Computed values

r²SCAN predicts that titanium oxide (TiO₂) (space group Fd-3m, cubic) has a formation energy of -3.19 eV per atom. Measurements on TiO2 (phase not stated) find a formation enthalpy of -939.7 kJ/mol (298.15 K).
r²SCAN+rVV10 gives AuScSe2 (space group R-3m) (no spin) a density of 7.72 g/cm³ and a cohesive energy of 4.32 eV/atom.
r²SCAN+rVV10 predicts that indium antimonide (InSb) (space group R-3m, rhombohedral) has a density of 5.61 g/cm³, a cohesive energy of 2.86 eV/atom and a states at Fermi level of 0.004 per eV per atom. Measurements on InSb (F-43m) find a density of 5.76 g/cm³ (solid at its melting point) and a cohesive energy of 128.5 kcal/mol.
PBEsol, harmonic gives KAuS2 (space group P4/mbm) (element: K) a root-mean-square displacement of K along one axis at 298 K by PBEsol of 0.159 Å.
G0W0@r²SCAN gives Ba₄O₃(OH)₂ (space group P-3m1, trigonal) a calculated excess of the least direct gap over the band gap by G0W0, before the exciton of 0.00 eV.
r²SCAN+U+rVV10 gives Mn2FeCl6 (space group P42/mnm) a largest atomic moment of 4.47 μB, a magnetisation of 0.00 T and a lead of parallel spins over the best other order of -35.9 meV per magnetic atom.
HSE06 gives NaCa2YPb2 (space group P-4m2) a calculated band gap of 0.80 eV.
r²SCAN+rVV10 gives MgCoAl2 (space group P21/c) a formation energy of -0.25 eV per atom.